DFT results

zincblende aluminum phosphide, point defect Se_{P}, 1 in 27 | DFT-LDA (remark: doubtful: it includes the strain energy of another functional's geometry) | substitution energy E_sub: 0.4 eV
GeSi5 [P-3m1, #164], point defect Al_{Ge}, 1 in 8 | MACE-MPA-0 (machine-learned potential) | substitution energy E_sub: 0.5 eV
hexagonal lanthanum oxide [P-3m1, #164], point defect F_{O} (4-fold site), 1 in 18 | GGA-PBE | substitution energy E_sub: 0.9 eV
ZrHfSi2O8 [I-4m2, #119], point defect Ge_{Si} (site 2 of 2), 1 in 8 | GGA-PBE (remark: doubtful: it includes the strain energy of another functional's geometry) | substitution energy E_sub: 3.7 eV
Al2TiHf3C2 [P3m1, #156], point defect Zr_{Ti}, 1 in 4 | PET-MAD-S 1.6 (machine-learned potential) | substitution energy E_sub: -0.1 eV
C15 Cr2Nb [Fd-3m, #227], point defect W_{Nb}, 1 in 8 | r²SCAN | substitution energy E_sub: 0.5 eV
TaNbS2Se2 [P3m1, #156], point defect Cl_{S} (next to 3 Ta), 1 in 8 | MACE-MPA-0 (machine-learned potential) (remark: doubtful: it includes the strain energy of another functional's geometry) | substitution energy E_sub: -0.4 eV
graphite (C) [P63/mmc], Si substituting for C (site 1 of 2), 1 in 36 | rVV10 | substitution energy E_sub: 4.1 eV
Li4Nb3Ti [R-3m, #166], point defect Mn_{Li} (site 1 of 2), under -1% of biaxial strain in the (111) plane, 1 in 16 | r²SCAN | substitution energy E_sub: -1.7 eV
GaInPAs [Cm, #8], point defect Si_{P} (next to 3 Ga and 1 In), 1 in 8 | SevenNet-l3i5 (machine-learned potential) | substitution energy E_sub: 1.1 eV
TiZrSr2O6 [I4/m, #87], point defect Ta_{Zr}, 1 in 4 | SevenNet-l3i5 (machine-learned potential) | substitution energy E_sub: 1.0 eV
ZrHf2S2Se4 [Cm, #8], point defect As_{S}, 1 in 6 | rVV10 | substitution energy E_sub: 2.5 eV
SnGe2SeTe2 [P3m1], Cl substituting for Te (3-fold site), 1 in 8 | GGA-PBE | substitution energy E_sub: 0.1 eV
MoWSTe3 [P3m1, #156], point defect Al_{Mo}, 1 in 4 | rev-vdW-DF2 | substitution energy E_sub: 2.0 eV
Cd4SSe3 [P3m1, #156], point defect Bi_{Se} (site 2 of 3), 1 in 12 | MACE-MPA-0 (machine-learned potential) | substitution energy E_sub: 2.0 eV
IrTiO4 [P-42_1m, #113], point defect Cr_{Ti}, 1 in 4 | GGA-PBEsol | substitution energy E_sub: 3.3 eV
hafnium germanate [Cmmm, #65], point defect Ga_{Ge}, 1 in 4 | PET-MAD-S 1.6 (machine-learned potential) | substitution energy E_sub: 1.0 eV
cesium silver bismuth chloride double perovskite, point defect Ti_{Bi}, 1 in 4 | SevenNet-l3i5 (machine-learned potential) | substitution energy E_sub: -2.4 eV
InGa3Se4 [P3m1], Pb substituting for Ga (site 3 of 3), 1 in 12 | GGA-PBEsol (remark: doubtful: it includes the strain energy of another functional's geometry) | substitution energy E_sub: 1.6 eV
B4P3N [P-43m, #215], point defect Se_{P}, 1 in 12 | r²SCAN (remark: doubtful: it includes the strain energy of another functional's geometry) | substitution energy E_sub: 2.4 eV
AuSb2 [Pa-3], Li substituting for Au, 1 in 8 | DFT-LDA | substitution energy E_sub: 0.0 eV
MnMgSeTe [Pm, #6], point defect Cu_{Mn}, 1 in 8 | RPBE (remark: doubtful: it includes the strain energy of another functional's geometry) | substitution energy E_sub: 0.7 eV
Co3Fe [P4/mmm, #123], point defect Ni_{Co} (next to 12 Co), 1 in 24 | MACE-MPA-0 (machine-learned potential) (remark: doubtful: it relaxed to a cell whose proportions differ from the given one's by over 8%) | substitution energy E_sub: 0.0 eV
B1 titanium carbide, point defect Bi_{Ti}, 1 in 16 | GGA-PBEsol | substitution energy E_sub: 9.3 eV
AlGaCr4C2 [P-6m2, #187], point defect Cd_{Al}, 1 in 4 | GGA-PBEsol | substitution energy E_sub: 1.1 eV
Nb2CSn MAX phase, point defect P_{C}, 1 in 8 | r²SCAN | substitution energy E_sub: 0.7 eV
ScBAs2 [Cm], Sn substituting for Sc (12-fold site), 1 in 9 | GGA-PBE | substitution energy E_sub: 2.6 eV
Al2Ga2SbAs3 [C2, #5], point defect Zn_{Al} (next to 4 As), 1 in 12 | r²SCAN (remark: doubtful: it includes the strain energy of another functional's geometry) | substitution energy E_sub: 0.9 eV
ZnAl2Se4 [I-4], Cd substituting for Al (site 1 of 2), 1 in 10 | SevenNet-l3i5 (machine-learned potential) | substitution energy E_sub: 1.4 eV
maslovite (BiPtTe), point defect Br_{Te}, 1 in 8 | SCAN (remark: doubtful: it includes the strain energy of another functional's geometry) | substitution energy E_sub: 0.6 eV
Ni2Sc [Fd-3m, #227], point defect Al_{Ni}, 1 in 16 | MACE-MPA-0 (machine-learned potential) | substitution energy E_sub: -0.3 eV
CrCo2Al [Fm-3m], Mn substituting for Cr, 1 in 8 | GGA-PBEsol | substitution energy E_sub: -0.5 eV